Relaxed structures from a DFT study of B on N's site at the perfect screw dislocation in BN (F-43m)

They can include metastable forms and reference structures, such as a clean host or a free molecule. Learned potentials proposed many of the starting structures, and made any amorphous part.

The defect in the dipole's cell (B289N287, charge +1, net moment 1 μB), relaxed in r2SCAN:
576
Lattice="13.5706 -12.5353 1.2763 13.1723 12.5353 -1.2763 0 0 10.2107" pbc="T T T"
N 7.885 5.983 -0.606
B 9.378 6.481 -0.479
N 9.38 8.027 -0.46
N 10.878 3.882 -0.354
N 16.78 6.033 -0.355
B 18.26 6.562 -0.429
N 15.314 3.933 -0.271
B 12.351 4.417 -0.311
B 16.779 4.476 -0.324
N 12.345 5.982 -0.337
B 13.818 6.52 -0.311
N 13.811 8.085 -0.287
B 10.856 8.562 -0.345
B 15.282 8.623 -0.279
N 10.852 10.127 -0.264
N 13.873 1.824 -0.154
B 15.323 2.37 -0.188
N 15.264 10.19 -0.201
B 12.312 10.674 -0.176
N 12.477 -0.291 0.032
N 16.872 -0.234 0.034
B 9.507 0.191 0.009
B 25.129 0.231 0.012
B 2.745 0.285 0.021
B 13.914 0.255 -0.015
B 16.926 -1.81 0.199
N 8.153 -0.388 0.245
B 7.049 0.385 0.243
N 2.709 1.851 0.166
B 4.161 2.396 0.25
N 11.05 -2.401 0.253
B 21.427 -0.391 0.274
N 4.161 3.95 0.339
B 19.941 -3.932 0.507
N 19.934 -2.368 0.456
B 8.085 -1.86 0.481
N 7.131 1.861 0.506
B 22.009 2.37 0.502
N 22.012 3.907 0.516
B 5.639 4.47 0.457
B 7.131 6.523 0.602
B 21.481 -1.989 0.719
B 6.575 -3.897 0.767
N 6.572 -2.336 0.815
N 20.461 1.949 0.825
B 8.65 2.326 0.792
N 8.641 3.888 0.763
B 18.997 4.496 0.832
N 10.122 5.965 0.843
N 19.008 6.037 0.801
N 5.085 -4.416 0.866
B 20.317 0.501 0.922
N 17.525 3.96 0.942
B 10.129 4.404 0.865
B 11.601 6.495 0.918
B 16.035 6.548 0.944
N 11.596 8.058 0.943
B 17.517 2.408 1.037
N 13.1 3.905 0.998
B 14.567 4.446 0.994
N 14.562 6.01 0.966
N 16.03 8.11 0.965
B 13.067 8.596 1
B 3.552 -1.806 1.082
N 11.661 1.796 1.079
N 16.074 1.855 1.113
B 13.117 2.339 1.08
N 13.052 10.162 1.079
B 14.511 10.705 1.118
N 25.858 -0.289 1.244
N 10.292 -0.322 1.343
N 14.671 -0.262 1.303
N 3.497 -0.234 1.252
B 11.717 0.223 1.266
B 22.961 0.249 1.251
B 0.557 0.257 1.292
B 4.923 0.322 1.332
B 16.107 0.288 1.261
B 14.71 -1.83 1.434
N 19.081 -0.191 1.352
N 11.871 -10.734 1.469
B 13.33 -10.19 1.47
B 13.269 -3.936 1.549
N 13.256 -2.374 1.47
B 10.3 -1.88 1.526
N 4.907 1.877 1.524
N 13.305 -8.627 1.553
B 14.775 -8.088 1.558
N 14.767 -6.526 1.586
B 11.804 -6.031 1.632
B 16.24 -5.992 1.61
N 11.8 -4.475 1.604
N 16.235 -4.427 1.588
B 17.71 -3.901 1.63
N 17.698 -2.323 1.551
B 19.174 -1.801 1.59
N 22.799 1.784 1.589
B 10.332 -8.113 1.687
N 10.323 -6.561 1.708
N 8.838 -2.42 1.702
B 6.368 2.407 1.707
N 19.213 -6.513 1.756
B 8.83 -3.949 1.774
N 6.389 3.943 1.782
N 20.701 -4.452 1.867
B 21.246 4.459 1.89
N 7.884 5.992 1.945
B 7.327 -5.992 1.953
N 7.33 -4.442 1.959
B 22.197 -3.963 2.039
B 7.886 4.433 1.951
N 22.196 -2.406 2.083
B 19.715 2.454 2.148
N 19.745 3.977 2.068
B 9.373 6.497 2.069
B 18.259 6.564 2.127
N 9.37 8.057 2.086
B 4.335 -3.893 2.201
B 5.788 -1.794 2.249
N 9.428 1.775 2.227
N 10.878 3.884 2.198
B 12.352 4.419 2.242
B 16.778 4.477 2.232
N 12.345 5.984 2.216
N 16.78 6.034 2.199
B 13.818 6.521 2.242
B 10.848 8.58 2.204
N 4.316 -2.325 2.281
B 23.667 -1.882 2.278
N 18.265 1.895 2.318
B 10.895 2.313 2.28
N 15.313 3.934 2.283
N 13.811 8.086 2.266
B 15.282 8.623 2.274
N 10.837 10.142 2.284
N 13.873 1.824 2.399
B 15.323 2.371 2.367
N 15.263 10.19 2.352
B 12.3 10.68 2.375
N 1.301 -0.261 2.528
N 23.656 -0.313 2.458
N 5.697 -0.207 2.533
B 13.914 0.255 2.538
B 18.276 0.339 2.515
N 12.476 -0.292 2.584
N 16.863 -0.23 2.584
B 9.507 0.192 2.562
B 25.103 0.231 2.556
B 2.744 0.285 2.575
N 14.078 -10.71 2.706
B 15.534 -10.167 2.742
B 12.504 -1.857 2.723
B 16.923 -1.805 2.748
N 2.708 1.852 2.719
B 11.11 -10.205 2.819
N 15.519 -8.603 2.825
N 14.016 -4.451 2.837
B 15.485 -3.913 2.831
N 11.05 -2.401 2.805
N 15.468 -2.346 2.753
N 8.153 -0.387 2.798
B 7.049 0.385 2.796
B 4.161 2.397 2.803
N 11.079 -8.645 2.903
B 12.558 -8.109 2.861
B 16.988 -8.067 2.879
N 12.548 -6.55 2.886
N 16.986 -6.507 2.909
B 14.023 -6.013 2.862
B 11.054 -3.955 2.892
N 4.161 3.952 2.892
B 9.575 -6.029 3.032
B 18.465 -5.985 2.984
N 9.577 -4.484 3.007
N 18.462 -4.421 2.964
N 19.942 -2.334 3.008
B 8.086 -1.859 3.034
B 5.64 4.472 3.009
B 19.945 -3.907 3.061
N 7.131 1.862 3.058
B 22 2.353 3.058
N 22.006 3.901 3.069
N 8.082 -6.532 3.161
B 7.131 6.531 3.153
B 6.575 -3.896 3.321
B 21.44 -1.852 3.302
N 20.487 1.887 3.341
B 8.65 2.327 3.344
N 8.64 3.891 3.314
N 5.085 -4.415 3.42
N 6.572 -2.335 3.368
B 10.128 4.408 3.414
B 18.999 4.496 3.386
N 10.12 5.972 3.39
N 19.006 6.04 3.358
N 21.509 -0.363 3.471
N 17.524 3.962 3.498
B 14.567 4.447 3.547
N 14.562 6.01 3.519
B 11.599 6.5 3.468
B 16.035 6.548 3.497
N 11.593 8.064 3.492
N 16.03 8.111 3.518
B 3.551 -1.806 3.635
B 20.394 0.409 3.558
N 11.661 1.795 3.632
B 13.116 2.339 3.633
B 17.518 2.409 3.588
N 13.1 3.906 3.551
B 13.065 8.599 3.551
N 13.048 10.165 3.63
N 16.073 1.855 3.668
B 14.508 10.706 3.669
N 25.839 -0.287 3.793
N 3.496 -0.235 3.805
B 11.717 0.222 3.818
B 22.867 0.212 3.795
B 0.545 0.257 3.843
B 16.104 0.288 3.812
N 10.292 -0.322 3.895
N 14.669 -0.262 3.856
N 19.066 -0.199 3.863
B 4.923 0.322 3.884
N 11.86 -10.735 4.02
B 13.324 -10.192 4.023
N 13.255 -2.374 4.022
B 14.709 -1.83 3.986
N 13.303 -8.628 4.105
B 14.774 -8.089 4.111
N 14.767 -6.527 4.139
N 16.235 -4.427 4.141
B 13.268 -3.937 4.102
N 17.693 -2.324 4.103
B 10.3 -1.88 4.078
B 19.156 -1.791 4.132
N 22.793 1.782 4.147
N 4.907 1.877 4.076
B 10.328 -8.117 4.241
B 11.803 -6.032 4.185
B 16.241 -5.991 4.163
N 11.799 -4.475 4.157
B 17.709 -3.898 4.182
N 10.321 -6.562 4.26
N 19.214 -6.509 4.308
B 8.83 -3.949 4.327
N 8.838 -2.42 4.255
B 6.367 2.407 4.259
N 6.389 3.943 4.333
N 20.701 -4.442 4.42
B 21.248 4.45 4.44
B 7.326 -5.991 4.509
N 7.33 -4.441 4.513
B 7.885 4.434 4.502
N 7.884 5.992 4.496
B 22.193 -3.945 4.594
N 19.752 3.955 4.612
B 9.374 6.496 4.618
N 9.373 8.053 4.637
N 22.195 -2.397 4.659
B 19.726 2.423 4.689
N 10.878 3.883 4.748
B 18.26 6.563 4.68
B 4.335 -3.893 4.755
N 4.316 -2.325 4.833
B 23.659 -1.873 4.841
B 5.787 -1.794 4.802
N 9.428 1.775 4.778
B 10.895 2.313 4.831
N 15.313 3.934 4.836
B 12.351 4.419 4.793
B 16.779 4.477 4.784
N 12.344 5.984 4.766
N 16.78 6.033 4.753
B 13.818 6.522 4.793
N 13.811 8.086 4.817
B 10.85 8.578 4.755
B 15.282 8.624 4.826
N 10.842 10.141 4.842
N 18.271 1.885 4.867
B 15.323 2.37 4.919
N 15.262 10.19 4.903
B 12.302 10.68 4.927
N 23.639 -0.313 5.026
N 13.873 1.824 4.952
N 1.295 -0.261 5.079
N 12.476 -0.292 5.137
N 5.697 -0.207 5.085
N 16.866 -0.232 5.134
B 9.507 0.191 5.115
B 25.08 0.231 5.109
B 2.741 0.285 5.127
B 13.913 0.255 5.091
B 18.284 0.33 5.057
N 14.073 -10.711 5.258
B 15.531 -10.167 5.294
N 15.467 -2.347 5.306
B 12.504 -1.858 5.275
B 16.921 -1.806 5.299
B 7.049 0.385 5.348
N 2.707 1.851 5.271
B 11.093 -10.212 5.375
N 15.518 -8.604 5.377
B 12.555 -8.112 5.414
B 16.987 -8.067 5.432
N 12.547 -6.551 5.439
B 14.022 -6.014 5.415
N 14.015 -4.451 5.39
B 11.053 -3.956 5.444
B 15.484 -3.914 5.384
N 11.05 -2.402 5.358
N 8.153 -0.388 5.351
B 4.16 2.396 5.355
N 4.161 3.951 5.444
N 11.076 -8.647 5.456
N 16.986 -6.507 5.462
B 18.465 -5.984 5.537
N 18.462 -4.42 5.517
B 9.574 -6.031 5.585
N 9.576 -4.485 5.56
B 19.946 -3.904 5.615
N 19.945 -2.334 5.57
B 8.086 -1.86 5.587
N 7.13 1.861 5.61
B 22.012 2.341 5.599
N 22.008 3.896 5.622
B 5.639 4.471 5.562
N 8.081 -6.537 5.714
B 7.131 6.525 5.705
B 6.574 -3.896 5.874
N 6.572 -2.336 5.921
B 21.445 -1.86 5.897
N 20.495 1.87 5.89
B 8.649 2.326 5.896
N 8.64 3.888 5.865
B 19.003 4.482 5.934
N 10.123 5.962 5.94
N 19.009 6.031 5.908
N 5.085 -4.415 5.974
N 17.527 3.957 6.049
B 10.129 4.404 5.965
B 11.601 6.495 6.018
B 16.035 6.548 6.049
N 11.597 8.058 6.043
B 17.524 2.404 6.138
N 13.1 3.905 6.103
B 14.566 4.447 6.099
N 14.561 6.01 6.071
N 16.029 8.111 6.071
B 13.068 8.597 6.102
B 3.551 -1.806 6.187
N 21.509 -0.381 6.192
B 20.402 0.4 6.16
N 11.661 1.795 6.184
N 16.077 1.853 6.22
B 13.116 2.339 6.185
N 13.053 10.164 6.181
B 14.511 10.706 6.221
N 25.837 -0.287 6.346
N 10.292 -0.322 6.448
N 14.671 -0.262 6.408
N 3.496 -0.235 6.356
N 19.061 -0.204 6.41
B 11.717 0.222 6.371
B 22.872 0.205 6.375
B 0.544 0.257 6.394
B 4.923 0.321 6.436
B 16.108 0.286 6.362
B 14.709 -1.83 6.539
N 11.856 -10.735 6.574
B 13.32 -10.193 6.575
N 13.255 -2.374 6.575
B 10.3 -1.881 6.631
N 4.906 1.876 6.628
N 13.301 -8.629 6.657
B 14.772 -8.09 6.663
N 14.766 -6.528 6.691
B 11.802 -6.033 6.737
B 16.24 -5.992 6.715
N 11.799 -4.476 6.709
N 16.235 -4.428 6.693
B 13.268 -3.937 6.655
B 17.709 -3.9 6.735
N 17.693 -2.327 6.658
B 19.152 -1.792 6.681
N 22.798 1.781 6.705
B 10.327 -8.119 6.793
N 10.321 -6.564 6.813
N 8.838 -2.421 6.807
B 6.367 2.405 6.812
N 19.213 -6.512 6.861
B 8.83 -3.95 6.88
N 6.388 3.939 6.886
N 20.704 -4.451 6.974
B 21.253 4.443 6.989
N 7.885 5.982 7.048
B 7.327 -5.996 7.06
N 7.33 -4.443 7.065
B 22.203 -3.97 7.149
B 7.885 4.429 7.054
N 22.213 -2.425 7.225
B 19.732 2.409 7.244
N 19.757 3.945 7.165
B 9.38 6.478 7.168
B 18.26 6.561 7.229
N 9.384 8.019 7.184
B 4.335 -3.893 7.307
N 9.428 1.774 7.331
N 10.878 3.882 7.302
B 12.351 4.417 7.346
B 16.779 4.475 7.334
N 12.344 5.982 7.319
N 16.78 6.032 7.304
B 13.818 6.52 7.346
B 10.858 8.562 7.306
N 4.316 -2.325 7.386
B 23.675 -1.887 7.398
B 5.787 -1.794 7.354
N 18.277 1.88 7.422
B 10.895 2.312 7.384
N 15.313 3.933 7.387
N 13.811 8.085 7.37
B 15.282 8.623 7.378
N 10.857 10.128 7.392
N 13.873 1.823 7.504
B 15.324 2.37 7.47
N 15.264 10.19 7.456
B 12.314 10.675 7.479
N 1.299 -0.261 7.63
N 23.653 -0.314 7.595
N 5.697 -0.208 7.637
B 13.914 0.255 7.643
B 18.289 0.325 7.606
N 12.477 -0.292 7.69
N 16.869 -0.234 7.689
B 9.507 0.191 7.667
B 25.097 0.231 7.663
B 2.743 0.284 7.678
N 14.073 -10.711 7.809
B 15.531 -10.168 7.846
B 12.504 -1.857 7.828
N 2.708 1.851 7.823
B 11.098 -10.212 7.926
N 15.517 -8.605 7.929
N 14.015 -4.452 7.942
B 15.484 -3.915 7.936
N 11.05 -2.402 7.911
N 15.467 -2.347 7.859
B 16.921 -1.808 7.853
N 8.153 -0.388 7.903
B 7.049 0.384 7.901
B 4.16 2.395 7.907
N 11.077 -8.647 8.01
B 12.555 -8.112 7.967
B 16.987 -8.068 7.984
N 12.547 -6.551 7.991
N 16.985 -6.509 8.014
B 14.021 -6.014 7.967
B 11.053 -3.956 7.997
N 4.16 3.949 7.996
B 9.575 -6.032 8.137
B 18.464 -5.988 8.089
N 9.576 -4.486 8.113
N 18.463 -4.424 8.07
N 19.961 -2.343 8.133
B 8.085 -1.86 8.139
B 22.03 2.335 8.143
B 5.638 4.467 8.114
B 19.949 -3.918 8.169
N 7.13 1.86 8.163
N 22.011 3.892 8.175
N 8.082 -6.541 8.266
B 7.129 6.514 8.258
B 6.575 -3.897 8.425
B 8.65 2.325 8.449
N 8.64 3.887 8.42
N 5.085 -4.417 8.525
N 6.572 -2.336 8.473
B 21.479 -1.939 8.459
N 20.514 1.845 8.451
B 10.129 4.402 8.521
B 19.001 4.488 8.481
N 10.123 5.96 8.498
N 19.009 6.033 8.457
N 17.526 3.957 8.599
N 14.562 6.009 8.624
B 11.601 6.492 8.574
B 16.035 6.548 8.601
N 11.598 8.054 8.599
N 16.03 8.11 8.623
B 3.552 -1.806 8.739
N 11.661 1.795 8.737
B 13.116 2.339 8.738
B 17.521 2.406 8.687
N 13.1 3.905 8.656
B 14.567 4.446 8.652
B 13.069 8.595 8.656
N 13.055 10.162 8.736
B 20.414 0.404 8.828
N 16.076 1.853 8.771
B 14.513 10.705 8.775
N 21.57 -0.437 8.933
N 25.853 -0.289 8.898
N 3.497 -0.235 8.909
B 11.717 0.223 8.924
B 22.955 0.207 8.926
B 0.554 0.257 8.946
B 16.107 0.288 8.913
N 10.292 -0.322 9
N 14.673 -0.262 8.961
N 19.067 -0.213 8.967
B 4.923 0.321 8.989
N 11.864 -10.735 9.127
B 13.325 -10.192 9.127
N 13.256 -2.374 9.128
B 14.71 -1.831 9.092
N 13.303 -8.628 9.21
B 14.773 -8.09 9.216
N 14.766 -6.528 9.244
N 16.234 -4.43 9.246
B 13.268 -3.937 9.207
N 17.692 -2.332 9.209
B 10.3 -1.88 9.184
B 19.154 -1.818 9.247
N 4.907 1.876 9.181
B 10.33 -8.119 9.345
B 11.803 -6.033 9.29
B 16.239 -5.994 9.268
N 11.799 -4.475 9.262
B 17.707 -3.906 9.287
N 22.818 1.777 9.25
N 10.322 -6.564 9.366
N 19.211 -6.518 9.413
B 8.83 -3.95 9.432
N 8.838 -2.421 9.36
B 6.367 2.405 9.365
N 6.388 3.94 9.439
N 20.703 -4.471 9.526
B 21.254 4.451 9.538
B 7.328 -5.995 9.61
N 7.33 -4.443 9.617
B 7.885 4.429 9.609
B 22.218 -4.021 9.694
N 22.235 -2.52 9.745
N 19.752 3.963 9.709
B 19.715 2.452 9.802
B 4.335 -3.894 9.859
N 4.316 -2.325 9.938
B 23.694 -1.919 9.946
B 5.788 -1.794 9.907
N 9.428 1.775 9.885
B 10.895 2.313 9.938
N 18.271 1.887 9.969
N 23.699 -0.323 10.14
N 1.302 -0.261 10.184
N 5.697 -0.207 10.19
B 18.276 0.335 10.15
N 14.078 -10.71 10.362
B 15.533 -10.167 10.399
N 15.469 -2.346 10.412
B 12.504 -1.857 10.381
B 11.11 -10.208 10.479
N 15.518 -8.605 10.482
B 12.558 -8.11 10.519
B 16.987 -8.069 10.537
N 12.548 -6.55 10.544
B 14.022 -6.013 10.52
N 14.016 -4.451 10.495
B 11.054 -3.955 10.55
B 15.485 -3.914 10.489
N 11.081 -8.645 10.563
N 16.984 -6.511 10.567
B 18.462 -5.992 10.642
N 18.457 -4.431 10.622
B 9.576 -6.03 10.689
N 9.576 -4.485 10.665
N 8.083 -6.537 10.817
